r2SCAN run on BiInSe3, two-dimensional crystal finished: E_vac − E_CBM = 5.1 eV
HSE06 run on GeS2, two-dimensional crystal finished: E_vac − E_CBM = 3.9 eV
r2SCAN+D4 run on InSe, two-dimensional crystal finished: E_vac − E_CBM = 4.2 eV
LDA run on WSSe, two-dimensional crystal (remark: doubtful) finished: E_vac − E_CBM = 4.2 eV
r2SCAN run on CdCl2, sheet finished: E_vac − E_CBM = 3.7 eV
r2SCAN+rVV10 run on ordered CrI0.5Br2.5, two-dimensional crystal, ε_biax = +1% in plane (remark: doubtful) finished: E_vac − E_CBM = 4.7 eV
HSE06 run on GaSe, two-dimensional crystal finished: E_vac − E_CBM = 3.2 eV
PBE run on In2Ga2SSe3, sheet, +1.2% biaxial strain in its plane (remark: doubtful) finished: E_vac − E_CBM = 4.7 eV
r2SCAN run on ordered W0.5Mo0.5Te2, two-dimensional crystal finished: E_vac − E_CBM = 3.8 eV
HSE06 run on GeSb2STe3, two-dimensional crystal, uniaxial strain of -0.8% parallel to the shortest primitive vector (remark: doubtful) finished: E_vac − E_CBM = 4.1 eV
LDA run on BN, two-dimensional crystal, uniaxial strain of +2.4% parallel to the shortest primitive vector finished: E_vac − E_CBM = 1.6 eV
vdW-DF-cx run on PbSn3O4, two-dimensional crystal (remark: doubtful) finished: E_vac − E_CBM = 2.5 eV
r2SCAN run on WS2, sheet, on the lattice of WSe2 finished: E_vac − E_CBM = 4.7 eV
rSCAN run on ZrSn3S8, sheet, -1.2% biaxial strain in its plane finished: E_vac − E_CBM = 5.9 eV
PBEsol+D3(BJ) run on TlGaTe2, two-dimensional crystal (remark: doubtful) finished: E_vac − E_CBM = 3.6 eV
HSE06@PBE run on In4TeSeS2, two-dimensional crystal (remark: doubtful) finished: E_vac − E_CBM = 4.0 eV
PBE run on CoCl2, two-dimensional crystal, uniaxial strain of +1% in the sheet plane, transverse to the shortest primitive vector finished: E_vac − E_CBM = 5.9 eV
PBE run on Hf2ZrS4Se2, two-dimensional crystal, uniaxial Δa/a0 = +3.2% at fixed transverse dimensions, with a the shortest lattice vector finished: E_vac − E_CBM = 5.1 eV
HSE06 run on CuGaBr4, two-dimensional crystal finished: E_vac − E_CBM = 4.4 eV
PBE run on Hf2ZrSe6, sheet, -1.5% biaxial strain in its plane finished: E_vac − E_CBM = 5.1 eV
HSE06@PBE run on LaLuGeI2, two-dimensional crystal, ε_biax = +2.4% in plane (remark: doubtful) finished: E_vac − E_CBM = 3.9 eV
HSE06@PBE run on ordered MoS1.5Se0.5, two-dimensional crystal (remark: doubtful) finished: E_vac − E_CBM = 3.6 eV
HSE06 run on AuCuO4F2, two-dimensional crystal finished: E_vac − E_CBM = 5.9 eV
HSE06@PBE run on CdBr2, sheet finished: E_vac − E_CBM = 3.8 eV